DFT results

compound & symmetry & case & theory & remark & result \\
\hline
Zr$_3$Ir$_2$NiZnAl$_2$ & Cm, no. 8 & $\mathrm{Hf_{Zr}}$ (site 1 of 2), 1 out of 9 & LDA & doubtful: it includes the strain energy of another functional's geometry & energy of substitution -0.04 eV \\
wolframite-type MgWO4 & P2/c & In substituting for W, 1 in 4 & LDA & - & net spin magnetic moment per cell 3 Bohr magnetons; maximum local spin moment 0.573 Bohr magnetons \\
NbCo2Te3 & P21/m & neutral Co vacancy (9-fold site), 24-atom cell & HISS & - & net spin magnetic moment per cell 9.736 Bohr magnetons; maximum local spin moment 1.972 Bohr magnetons \\
uranium cadmium oxide UCd$_2$O$_5$ & C2/c, no. 15 & $\mathrm{N_{O}}$ (site 2 of 3), 1 out of 20 & PBEsol & - & net spin magnetic moment per cell 1 Bohr magnetons; maximum local spin moment 0.545 Bohr magnetons \\
yttrium tungsten nitride YWN$_3$ & R3c, no. 161 & $\mathrm{O_{N}}$, 1 out of 24 & PBEsol & - & calculated largest energy gap near the Fermi level 0.605 eV; calculated highest occupied to lowest unoccupied eigenvalue gap 0.000 eV \\
Hf$_2$NiAsP & P6$_3$/mmc, no. 194 & - & PBEsol & - & compression modulus 169 GPa \\
Sb$_2$STe$_2$ & Pm, no. 6 & freestanding sheet, 2-layer slab & rVV10 & doubtful & valence band maximum below the vacuum level 5.47 eV \\
thorium nitride chloride & P4/nmm, no. 129 & - & r²SCAN+D3(BJ)-ATM & - & calculated direct gap E$_g$,dir 3.150 eV \\
Hf$_2$PtSe$_4$Te$_2$ & - & $\mathrm{V_{Te}}^{0}$ (next to 3 Hf) in a sheet, calculated in a cell of 27 atoms & HISS & doubtful & valence band maximum below the vacuum level 5.72 eV \\
Cs2CaClI3 & Immm & (010) surface, 15.1 Å film & vdW-DF-C09 & - & valence band maximum below the vacuum level 5.15 eV \\
magnesium yttrium palladium arsenide MgYPd$_5$As$_2$ & P4/mmm, no. 123 & - & MACE-MPA-0 (machine-learned potential) & - & compression modulus 103 GPa \\
scandium gallium nitride Sc$_5$GaN$_6$ & C2/m, no. 12 & (010) face, 14.1 Å thick film & HSE06 & - & calculated direct gap E$_g$,dir 1.701 eV \\
CuIn$_2$AsSe$_2$(100) slab & I$\bar{4}$m2, no. 119 & 8.4 Å thick film & r2SCAN & - & calculated band gap E$_g$ 0.33 eV \\
ZrNiB4 & Cmmm & (110) surface, 11.2 Å film & AM05 & doubtful: it includes the strain energy of another functional's geometry & specific surface energy 3.52 J m⁻² \\
lithium thallium chloride Li$_2$TlCl$_3$ & P$\bar{4}$m2, no. 115 & - & HSE06 & - & compression modulus 24 GPa \\
Ti4AuAsN2 & P-6m2 & - & r2SCAN & - & lattice parameter along the a axis 3.104 Å; c-axis length 12.55 Å; crystallographic density D$_x$ 7.791 g cm⁻³; average nearest-neighbor distance 2.254 Å; shortest interatomic distance d$_{min}$ 2.091 Å \\
Zr10MoW & P-1 & - & SG4 & doubtful: it includes the strain energy of another functional's geometry & mixing enthalpy with respect to C2/m Zr$_5$Mo and C2/m Zr$_5$W 0.238 meV per atom \\
Ag$_{2}$BeGeSe$_{4}$ & I-4 & As dopant on a Se site, 1 of 16 replaced & GAM & - & net spin magnetic moment per cell 1 Bohr magnetons; maximum local spin moment 0.238 Bohr magnetons \\
ZrTeHI & R3m, no. 160 & freestanding sheet, layer count 1 & rVV10 & - & energy of cleavage 0.42 J m⁻² \\
magnesium ditelluride(010) slab & Pnnm, no. 58 & 17.6 Å thick film & HSE06 & - & calculated band gap E$_g$ 1.37 eV \\
Ni-Ag-Al compound NiAgAl$_3$ & R3m, no. 160 & (11$\bar{2}$0) face, 4.2 Å thick film & r2SCAN & doubtful: the cells may differ in a second way, such as a distortion that only some of them made, so their differences needn't come from the stated change & specific surface energy 1.24 J m⁻² \\
Al$_2$PAs & P$\bar{4}$m2, no. 115 & $\mathrm{V_{P}}^{0}$, calculated in a cell of 32 atoms & r2SCAN & doubtful: the cell's symmetry or starting geometry may have kept it from a lower structure & calculated largest energy gap near the Fermi level 1.155 eV; calculated highest occupied to lowest unoccupied eigenvalue gap 0.000 eV \\
BaMg2PtAu & I4mm & neutral Pt-on-Au antisite, 25-atom cell, from the pure elements & SevenNet-0 (machine-learned potential) & - & E$_{form}$ -0.43 eV \\
magnesium cadmium telluride Mg$_2$Cd$_3$Te$_5$ & Imm2, no. 44 & (100) face, 6.9 Å thick film & PBEsol & - & electron affinity (EA) 3.59 eV \\